Relaxed structures from a DFT study of RhCl3 adsorbed on Rh(111) precovered with 7.0 CH3 per nm²

They can include metastable forms and reference structures, such as a clean host or a free molecule. Learned potentials proposed many of the starting structures, and made any amorphous part.

A slab (C7Cl3H21Rh65), relaxed in rev-vdW-DF2 with the first 32 atoms held:
96
Lattice="10.7803 0 0 -5.3901 9.336 0 0 0 25" pbc="T T F"
Rh 0 1.556 6
Rh 2.695 1.556 6
Rh 5.39 1.556 6
Rh 8.085 1.556 6
Rh -1.347 3.89 6
Rh 1.347 3.89 6
Rh 4.043 3.89 6
Rh 6.738 3.89 6
Rh -2.695 6.224 6
Rh 0 6.224 6
Rh 2.695 6.224 6
Rh 5.39 6.224 6
Rh -4.043 8.558 6
Rh -1.348 8.558 6
Rh 1.348 8.558 6
Rh 4.043 8.558 6
Rh 1.347 0.778 8.2
Rh 4.043 0.778 8.2
Rh 6.738 0.778 8.2
Rh 9.433 0.778 8.2
Rh 0 3.112 8.2
Rh 2.695 3.112 8.2
Rh 5.39 3.112 8.2
Rh 8.085 3.112 8.2
Rh -1.347 5.446 8.2
Rh 1.347 5.446 8.2
Rh 4.043 5.446 8.2
Rh 6.738 5.446 8.2
Rh -2.695 7.78 8.2
Rh 0 7.78 8.2
Rh 2.695 7.78 8.2
Rh 5.39 7.78 8.2
Rh 1.35 2.341 10.342
Rh 9.431 2.327 10.346
Rh 2.683 0.006 10.354
Rh 6.723 2.34 10.355
Rh 4.052 2.351 10.374
Rh 0.009 4.69 10.355
Rh 2.696 4.681 10.426
Rh 5.368 4.682 10.395
Rh 8.071 4.669 10.355
Rh -1.345 7.014 10.377
Rh 1.364 7 10.399
Rh 4.032 6.995 10.421
Rh 6.72 6.991 10.401
Rh -0.003 9.319 10.401
Rh 2.688 9.318 10.413
Rh 5.369 9.331 10.392
Rh -1.347 3.886 12.446
Rh -0.013 1.511 12.522
Rh 5.351 1.549 12.509
Rh 2.688 1.579 12.507
Rh 8.065 1.556 12.525
Rh 1.341 3.899 12.533
Rh -2.706 6.236 12.525
Rh -4.08 8.577 12.54
Rh 4.039 3.865 12.64
Rh 6.751 3.857 12.574
Rh -0.056 6.232 12.579
Rh 5.422 6.207 12.64
Rh -1.404 8.58 12.576
Rh 1.313 8.582 12.626
Rh 2.644 6.223 12.652
Rh 4.018 8.558 12.671
C 7.459 3.039 14.392
C -1.081 5.919 14.405
H 8.038 2.075 14.484
Cl 0.239 2.865 14.574
H -2.177 6.098 14.553
C 0.955 9.258 14.577
H 5.694 0.809 14.696
Rh 1.566 0.927 14.652
C 4.04 3.41 14.689
C 2.253 6.036 14.711
C 5.926 6.236 14.685
C 4.161 8.829 14.735
H -0.859 4.939 14.843
Cl -2.106 8.775 14.84
H 4.389 2.392 14.913
H 8.098 3.786 14.883
H 6.576 7.083 14.941
H 9.242 0.503 15.031
H 6.541 2.877 14.974
H 1.606 5.185 14.951
H 6.399 5.302 15.004
H -0.589 6.7 15.004
H 7.305 0.128 15.055
H 3.015 3.501 15.065
H 1.8 6.956 15.088
H 0.444 8.434 15.088
H 5.207 8.69 15.051
H 4.694 4.147 15.165
H 3.235 5.874 15.163
H 4.964 6.362 15.193
H 3.527 8.078 15.218
Cl 1.683 1.201 16.933

A slab (C7Cl3H21Rh65), relaxed in rev-vdW-DF2 with the first 32 atoms held:
96
Lattice="10.7803 0 0 -5.3901 9.336 0 0 0 25" pbc="T T F"
Rh 0 1.556 6
Rh 2.695 1.556 6
Rh 5.39 1.556 6
Rh 8.085 1.556 6
Rh -1.347 3.89 6
Rh 1.347 3.89 6
Rh 4.043 3.89 6
Rh 6.738 3.89 6
Rh -2.695 6.224 6
Rh 0 6.224 6
Rh 2.695 6.224 6
Rh 5.39 6.224 6
Rh -4.043 8.558 6
Rh -1.348 8.558 6
Rh 1.348 8.558 6
Rh 4.043 8.558 6
Rh 1.347 0.778 8.2
Rh 4.043 0.778 8.2
Rh 6.738 0.778 8.2
Rh 9.433 0.778 8.2
Rh 0 3.112 8.2
Rh 2.695 3.112 8.2
Rh 5.39 3.112 8.2
Rh 8.085 3.112 8.2
Rh -1.347 5.446 8.2
Rh 1.347 5.446 8.2
Rh 4.043 5.446 8.2
Rh 6.738 5.446 8.2
Rh -2.695 7.78 8.2
Rh 0 7.78 8.2
Rh 2.695 7.78 8.2
Rh 5.39 7.78 8.2
Rh 1.354 2.34 10.349
Rh 8.078 4.666 10.342
Rh -0.001 0.006 10.379
Rh 2.7 0.006 10.352
Rh 5.373 0.001 10.406
Rh 8.069 0.006 10.365
Rh 6.725 2.333 10.4
Rh 9.419 2.333 10.38
Rh 4.067 2.35 10.387
Rh -0.002 4.672 10.385
Rh 2.685 4.655 10.418
Rh 5.38 4.663 10.397
Rh -1.352 7.006 10.387
Rh 1.332 6.996 10.373
Rh 4.035 6.992 10.361
Rh 6.728 6.995 10.38
Rh 0.003 1.524 12.524
Rh 2.701 1.565 12.518
Rh -1.385 3.899 12.523
Rh -2.716 6.205 12.525
Rh 2.684 6.216 12.532
Rh -4.078 8.584 12.523
Rh 1.326 8.567 12.528
Rh 4.025 8.555 12.527
Rh 5.385 1.547 12.638
Rh 1.323 3.892 12.564
Rh 4.023 3.9 12.635
Rh 6.713 3.885 12.561
Rh -1.364 8.554 12.565
Rh 8.105 1.547 12.662
Rh -0.011 6.225 12.667
Rh 5.384 6.252 12.651
C 2.687 7.793 14.148
C 8.033 4.644 14.188
H -1.866 4.128 14.624
H 7.127 4.119 14.598
H -2.76 5.669 14.618
H 2.661 6.758 14.563
H 1.778 8.293 14.56
H 3.557 8.296 14.626
Rh 1.527 0.894 14.655
C 5.314 1.327 14.716
C 8.44 1.454 14.733
Cl 0.635 3.055 14.71
C 3.776 3.972 14.711
C 5.469 6.598 14.723
Cl -2.427 8.386 14.708
C 0.051 6.271 14.756
H 5.72 0.356 15.028
H 9.457 1.107 14.961
H 4.274 1.39 15.044
H 3.311 3.04 15.042
H 3.137 4.809 15.019
H 5.696 7.647 14.951
H 5.908 2.14 15.148
H 4.777 4.082 15.145
H 0.95 5.747 15.104
H 0.065 7.312 15.104
H 7.711 0.764 15.163
H 8.293 2.437 15.189
H -0.825 5.778 15.188
H 6.236 5.964 15.179
H 4.502 6.331 15.154
Cl 1.474 0.857 16.944

A slab (C7Cl3H21Rh65), relaxed in rev-vdW-DF2 with the first 32 atoms held:
96
Lattice="10.7803 0 0 -5.3901 9.336 0 0 0 25" pbc="T T F"
Rh 0 1.556 6
Rh 2.695 1.556 6
Rh 5.39 1.556 6
Rh 8.085 1.556 6
Rh -1.347 3.89 6
Rh 1.347 3.89 6
Rh 4.043 3.89 6
Rh 6.738 3.89 6
Rh -2.695 6.224 6
Rh 0 6.224 6
Rh 2.695 6.224 6
Rh 5.39 6.224 6
Rh -4.043 8.558 6
Rh -1.348 8.558 6
Rh 1.348 8.558 6
Rh 4.043 8.558 6
Rh 1.347 0.778 8.2
Rh 4.043 0.778 8.2
Rh 6.738 0.778 8.2
Rh 9.433 0.778 8.2
Rh 0 3.112 8.2
Rh 2.695 3.112 8.2
Rh 5.39 3.112 8.2
Rh 8.085 3.112 8.2
Rh -1.347 5.446 8.2
Rh 1.347 5.446 8.2
Rh 4.043 5.446 8.2
Rh 6.738 5.446 8.2
Rh -2.695 7.78 8.2
Rh 0 7.78 8.2
Rh 2.695 7.78 8.2
Rh 5.39 7.78 8.2
Rh 1.34 2.334 10.337
Rh -2.694 4.672 10.335
Rh 6.731 7.009 10.348
Rh 2.702 0.007 10.351
Rh 10.756 0.011 10.389
Rh 4.051 2.347 10.37
Rh 6.737 2.324 10.387
Rh 9.419 2.322 10.375
Rh 0.002 4.687 10.368
Rh 2.683 4.658 10.401
Rh 5.364 4.664 10.367
Rh -1.334 7.013 10.38
Rh 1.353 7.013 10.42
Rh 4.026 7.014 10.391
Rh 0.009 9.33 10.429
Rh 2.681 9.33 10.421
Rh -0.016 1.509 12.549
Rh 2.675 1.553 12.479
Rh -1.365 3.896 12.478
Rh 1.312 3.876 12.521
Rh 6.739 3.911 12.502
Rh -2.711 6.231 12.507
Rh 5.396 6.24 12.513
Rh -4.056 8.593 12.517
Rh 5.363 1.586 12.56
Rh 8.067 1.602 12.64
Rh -0.04 6.21 12.637
Rh 2.69 6.194 12.559
Rh -1.368 8.545 12.581
Rh 4.054 8.531 12.672
Rh 1.349 8.566 12.656
Rh 4.008 3.877 12.834
C 6.804 5.568 14.211
H 5.194 1.637 14.426
H 2.705 6.004 14.45
C 4.659 2.66 14.467
C 3.285 5.016 14.493
Cl 0.457 2.89 14.595
H 6.8 4.55 14.646
H 5.914 6.098 14.617
Rh 1.617 0.881 14.659
C 8.123 2.218 14.652
C -0.296 5.882 14.688
H -3.104 6.103 14.652
C 4.421 8.333 14.726
H 8.438 3.259 14.817
Cl -2.13 8.612 14.833
C 1.313 8.614 14.753
H -1.061 5.125 14.914
H 3.747 2.399 15.023
H 5.46 8.052 14.955
H 8.869 1.577 15.136
H 7.14 2.061 15.108
H 5.322 3.28 15.085
H 2.615 4.35 15.051
H 4.162 5.262 15.105
H 0.662 5.541 15.099
H 1.51 7.603 15.122
H 0.323 8.937 15.093
H 2.08 9.294 15.117
H -0.58 6.829 15.154
H 3.735 7.6 15.166
H 4.235 9.315 15.174
Cl 1.778 1.165 16.94

A slab (C7Cl3H21Rh65), relaxed in rev-vdW-DF2 with the first 32 atoms held:
96
Lattice="10.7803 0 0 -5.3901 9.336 0 0 0 25" pbc="T T F"
Rh 0 1.556 6
Rh 2.695 1.556 6
Rh 5.39 1.556 6
Rh 8.085 1.556 6
Rh -1.347 3.89 6
Rh 1.347 3.89 6
Rh 4.043 3.89 6
Rh 6.738 3.89 6
Rh -2.695 6.224 6
Rh 0 6.224 6
Rh 2.695 6.224 6
Rh 5.39 6.224 6
Rh -4.043 8.558 6
Rh -1.348 8.558 6
Rh 1.348 8.558 6
Rh 4.043 8.558 6
Rh 1.347 0.778 8.2
Rh 4.043 0.778 8.2
Rh 6.738 0.778 8.2
Rh 9.433 0.778 8.2
Rh 0 3.112 8.2
Rh 2.695 3.112 8.2
Rh 5.39 3.112 8.2
Rh 8.085 3.112 8.2
Rh -1.347 5.446 8.2
Rh 1.347 5.446 8.2
Rh 4.043 5.446 8.2
Rh 6.738 5.446 8.2
Rh -2.695 7.78 8.2
Rh 0 7.78 8.2
Rh 2.695 7.78 8.2
Rh 5.39 7.78 8.2
Rh 1.34 2.336 10.343
Rh -2.693 4.672 10.334
Rh 10.75 0.007 10.398
Rh 4.05 2.343 10.359
Rh 6.741 2.319 10.384
Rh 9.42 2.321 10.38
Rh 0.007 4.686 10.369
Rh 2.675 4.681 10.409
Rh 5.368 4.671 10.355
Rh -1.331 7.007 10.386
Rh 1.353 7.009 10.424
Rh 4.018 7.009 10.406
Rh 6.725 7.01 10.354
Rh -2.695 9.335 10.351
Rh 0.01 9.32 10.431
Rh 2.681 9.322 10.422
Rh 2.684 1.547 12.479
Rh -1.363 3.892 12.481
Rh 1.339 3.884 12.533
Rh 6.752 3.902 12.492
Rh -2.728 6.237 12.504
Rh 5.374 6.225 12.526
Rh -4.059 8.588 12.523
Rh -0.014 1.512 12.556
Rh 5.362 1.564 12.55
Rh 8.061 1.591 12.643
Rh 4.041 3.837 12.582
Rh -0.048 6.201 12.632
Rh -1.371 8.541 12.585
Rh 2.711 6.167 12.652
Rh 4.047 8.529 12.674
Rh 1.337 8.562 12.658
C 6.783 5.548 14.207
C 4.501 2.946 14.435
H 5.021 1.95 14.533
Cl 0.455 2.865 14.584
H 6.877 4.528 14.63
C -0.511 5.765 14.634
H 5.822 5.963 14.595
Rh 1.66 0.882 14.66
C 8.039 2.137 14.671
C 2.83 5.728 14.706
H -3.204 6.169 14.677
C 4.505 8.449 14.718
C 1.14 8.739 14.738
H -1.217 4.934 14.79
Cl -2.061 8.659 14.843
H 3.533 2.777 14.93
H 8.476 3.124 14.877
H 5.448 7.931 14.94
H 5.844 0.208 15.018
H 5.111 3.663 15.001
H 2.383 4.762 14.966
H 9.986 0.142 15.089
H 7.02 2.1 15.071
H 0.439 5.503 15.108
H 3.868 5.741 15.056
H -0.937 6.657 15.101
H 0.744 7.794 15.117
H 2.129 8.944 15.147
H 8.657 1.384 15.173
H 2.268 6.542 15.175
H 3.688 7.934 15.23
Cl 1.824 1.186 16.937

A slab (C7Cl3H21Rh65), relaxed in rev-vdW-DF2 with the first 32 atoms held:
96
Lattice="10.7803 0 0 -5.3901 9.336 0 0 0 25" pbc="T T F"
Rh 0 1.556 6
Rh 2.695 1.556 6
Rh 5.39 1.556 6
Rh 8.085 1.556 6
Rh -1.347 3.89 6
Rh 1.347 3.89 6
Rh 4.043 3.89 6
Rh 6.738 3.89 6
Rh -2.695 6.224 6
Rh 0 6.224 6
Rh 2.695 6.224 6
Rh 5.39 6.224 6
Rh -4.043 8.558 6
Rh -1.348 8.558 6
Rh 1.348 8.558 6
Rh 4.043 8.558 6
Rh 1.347 0.778 8.2
Rh 4.043 0.778 8.2
Rh 6.738 0.778 8.2
Rh 9.433 0.778 8.2
Rh 0 3.112 8.2
Rh 2.695 3.112 8.2
Rh 5.39 3.112 8.2
Rh 8.085 3.112 8.2
Rh -1.347 5.446 8.2
Rh 1.347 5.446 8.2
Rh 4.043 5.446 8.2
Rh 6.738 5.446 8.2
Rh -2.695 7.78 8.2
Rh 0 7.78 8.2
Rh 2.695 7.78 8.2
Rh 5.39 7.78 8.2
Rh 1.353 2.343 10.346
Rh 9.433 2.331 10.345
Rh -2.694 4.672 10.338
Rh -2.703 9.335 10.338
Rh 5.377 0 10.4
Rh 4.051 2.338 10.369
Rh 6.717 2.32 10.366
Rh 0.017 4.677 10.379
Rh 2.693 4.68 10.433
Rh 5.38 4.678 10.385
Rh -1.334 7 10.373
Rh 1.359 7.004 10.42
Rh 4.025 7 10.417
Rh 6.717 7.003 10.375
Rh 2.694 9.32 10.396
Rh 5.382 9.316 10.388
Rh 0.017 1.537 12.513
Rh 2.674 1.555 12.484
Rh 8.101 1.567 12.515
Rh -1.352 3.883 12.504
Rh 6.751 3.887 12.502
Rh -2.705 6.219 12.487
Rh -1.384 8.557 12.517
Rh 1.317 3.891 12.584
Rh 4.049 3.862 12.558
Rh -0.037 6.211 12.634
Rh 5.418 6.2 12.63
Rh -4.104 8.583 12.55
Rh 1.313 8.577 12.562
Rh 2.702 6.226 12.659
Rh 4.012 8.592 12.675
Rh 5.357 1.547 12.834
C 8.205 3.155 14.212
H 4.019 3.691 14.43
H 1.161 8.686 14.448
C 5.993 0.351 14.489
C 4.627 2.712 14.472
H 8.216 2.123 14.626
H 7.321 3.666 14.641
C 5.968 5.959 14.647
Cl -2.661 8.315 14.586
Rh 1.551 0.983 14.658
H -1.679 3.65 14.651
C -0.456 6.167 14.683
C 4.022 9.03 14.726
Cl 0.985 3.208 14.844
H 7.031 5.727 14.816
C 2.719 6.187 14.756
H 9.663 0.74 14.949
H -1.496 5.888 14.909
H 5.081 0.108 15.049
H 3.942 2.053 15.026
H 6.649 0.985 15.099
H 5.497 2.97 15.09
H 2.512 5.166 15.094
H 5.351 5.176 15.101
H 0.217 5.44 15.146
H 3.688 6.519 15.12
H 1.935 6.855 15.126
H 5.769 6.921 15.131
H -0.267 7.163 15.099
H 4.801 8.4 15.17
H 3.054 8.777 15.173
Cl 1.882 0.966 16.939

A slab (C7Cl3H21Rh65), relaxed in rev-vdW-DF2 with the first 32 atoms held:
96
Lattice="10.7803 0 0 -5.3901 9.336 0 0 0 25" pbc="T T F"
Rh 0 1.556 6
Rh 2.695 1.556 6
Rh 5.39 1.556 6
Rh 8.085 1.556 6
Rh -1.347 3.89 6
Rh 1.347 3.89 6
Rh 4.043 3.89 6
Rh 6.738 3.89 6
Rh -2.695 6.224 6
Rh 0 6.224 6
Rh 2.695 6.224 6
Rh 5.39 6.224 6
Rh -4.043 8.558 6
Rh -1.348 8.558 6
Rh 1.348 8.558 6
Rh 4.043 8.558 6
Rh 1.347 0.778 8.2
Rh 4.043 0.778 8.2
Rh 6.738 0.778 8.2
Rh 9.433 0.778 8.2
Rh 0 3.112 8.2
Rh 2.695 3.112 8.2
Rh 5.39 3.112 8.2
Rh 8.085 3.112 8.2
Rh -1.347 5.446 8.2
Rh 1.347 5.446 8.2
Rh 4.043 5.446 8.2
Rh 6.738 5.446 8.2
Rh -2.695 7.78 8.2
Rh 0 7.78 8.2
Rh 2.695 7.78 8.2
Rh 5.39 7.78 8.2
Rh 0 0.002 10.358
Rh 5.379 0.002 10.383
Rh 8.082 0.001 10.353
Rh -1.347 2.343 10.381
Rh 1.343 2.34 10.373
Rh 4.035 2.333 10.371
Rh 6.734 2.337 10.355
Rh -0.014 4.668 10.375
Rh 2.697 4.668 10.366
Rh 5.39 4.68 10.376
Rh 8.084 4.667 10.389
Rh -1.346 7.005 10.384
Rh 1.345 7.002 10.358
Rh 4.045 6.997 10.384
Rh 6.735 7.002 10.387
Rh -2.69 9.331 10.377
Rh 5.377 1.543 12.547
Rh 8.098 1.55 12.508
Rh 1.349 3.905 12.548
Rh -2.699 6.231 12.514
Rh -0.012 6.223 12.548
Rh -4.043 8.558 12.541
Rh 1.34 8.581 12.514
Rh 4.018 8.551 12.506
Rh -0.019 1.574 12.561
Rh 2.676 1.556 12.554
Rh 4.05 3.885 12.553
Rh 6.736 3.898 12.551
Rh 2.708 6.226 12.555
Rh 5.396 6.26 12.648
Rh -1.384 3.885 12.651
Rh -1.326 8.537 12.664
C 1.294 0.825 14.193
C 5.348 3.088 14.185
C 1.389 5.466 14.184
H 0.378 1.303 14.639
H 2.164 1.368 14.647
H 5.39 2.051 14.616
H 6.231 3.616 14.627
H 1.431 4.438 14.633
H 0.478 5.942 14.627
H 2.256 6.019 14.643
H -4.071 9.132 14.627
H 8.01 1.019 14.706
H 4.452 3.566 14.659
C -1.537 3.913 14.733
C 5.515 6.404 14.728
C -1.29 8.415 14.75
H 3.455 8.713 14.711
H 1.611 8.806 14.686
C 2.561 9.292 15.029
H 8.439 3.259 15.097
H -1.73 4.945 15.067
H 6.507 6.056 15.058
H 5.352 7.431 15.084
H -2.159 7.835 15.096
H -0.372 7.928 15.11
H 4.053 0.098 15.164
H -0.583 3.56 15.153
H 4.733 5.765 15.161
Rh 2.493 9.263 17.006
Cl 6.922 1.987 17.147
Cl 2.781 7.003 17.113
Cl 10.013 0.542 17.192
